PBEsol gives tetragonal InGaPAs (P-4m2) a calculated Eg of 0.4 eV.
LDA predicts that SbCrO3 (P4mm) has a calculated Eg of 0.0 eV.